With PBEsol, we obtain for a (1 1 0)-oriented surface of FePtTi2 (P4/mmm) (6.0 Å thick film) a calculated band gap of 0.00 eV. With r2SCAN, we obtain for Zr3RuO (Cmcm) a lowest zone-center optical phonon frequency (negative if imaginary) of 70.90 cm⁻¹. Calculations on YRh2Sn (I4/mmm) with PBEsol yield a lowest zone-center optical phonon frequency (negative if imaginary) of 124.9 cm⁻¹. Calculations on CaGa4 (I4/mmm) with r2SCAN yield a density of electronic states g(E) within roughly 0.2 eV on either side of the Fermi level of 0.173 states/eV per atom. With r2SCAN, we obtain for a (10-10)-oriented surface of BaRh2Sn (P6_3/mmc) (11.8 Å thick film) an electron work function of 3.08 eV. With LDA, we obtain for LaLuP5Y3 (Cm) a density of electronic states g(E) within roughly 0.4 eV on either side of the Fermi level of 0.140 states/eV per atom. Calculations on C7Ta6V (R-3m) with OFR2 yield a density of electronic states g(E) within roughly 0.4 eV on either side of the Fermi level of 0.360 states/eV per atom. Calculations on a freestanding sheet of HfS2Se2V (C2/m) (2-layer) with rVV10 yield a cleaving energy of 0.45 J m-2.